Within DFT-LDA, a (010)-oriented AlV₃ surface in Cmmm, orthorhombic (8.5 Å film) is found to have a density of states within about 0.2 eV of the Fermi energy of 0.985 states/eV per atom.
Within r²SCAN, a (100)-oriented AlPt₂MgCa surface in I4̄m2, tetragonal (6.1 Å film) (remark: doubtful) is found to have a density of states within about 0.2 eV of the Fermi energy of 0.304 states/eV per atom.
Within HSE06+D3(BJ), In₂Sb₂Se₃Te₃ in C2/m, monoclinic is found to have a density of states within about 0.2 eV of the Fermi energy of 0.240 states/eV per atom.
Within LDA+SOC, a (110)-oriented PdCo₄Mn surface in P2/m, monoclinic (4.4 Å film) is found to have a density of states within about 0.2 eV of the Fermi energy of 1.350 states/eV per atom, a maximum atom-resolved spin moment of 3.676 μB and a largest magnitude of the atomic orbital moment μL of 0.145 μB.
Within HSE, ZnAu₂MgBa in I4̄m2, tetragonal is found to have a density of states within about 0.2 eV of the Fermi energy of 0.358 states/eV per atom.
Within r2SCAN+rVV10, a (010)-oriented Al₆CuNiPt₂ surface in Cm, monoclinic (8.3 Å film) (remark: doubtful) is found to have a density of states within about 0.2 eV of the Fermi energy of 0.360 states/eV per atom.
Within OFR2, Nb₂S in P4/nmm, tetragonal is found to have a density of states within about 0.2 eV of the Fermi energy of 0.670 states/eV per atom.
Within r2SCAN+SOC, the (110) surface of HfRhCuZn in F-43m (8.7 Å film) is found to have a density of states within about 0.2 eV of the Fermi energy of 0.472 states/eV per atom.